Simulation summary

| compound | symmetry | case | functional | remark | surface energy per unit area [J m-2] |
|---|---|---|---|---|---|
| (221) tetragonal Bi₂LiNa surface | P4/mmm | - | r²SCAN | perhaps lowered by a distortion | 0.36 |
| (221) cubic AgCs surface | Pm3̄m | - | r²SCAN | - | 0.19 |
| (211) tetragonal AgCuSnTe₄Zn surface | I4̄ | - | r²SCAN+rVV10 | - | 0.50 |
| (0001) hexagonal Ge₃Hf₃Ta₂ surface | P6₃/mcm | - | r²SCAN | - | 2.12 |
| (012) monoclinic HgSe₂Te surface | P2₁/c | - | r²SCAN+rVV10 | - | 0.34 |
| Sr2Pd12Ga7 | P-6 | (10-10) surface | r²SCAN | - | 1.14 |
| (010) columbite MgNb₂O₆ surface | - | - | r²SCAN | - | 1.05 |
| Ca2ZrO4 | Pbam | (010) surface | r²SCAN | - | 1.27 |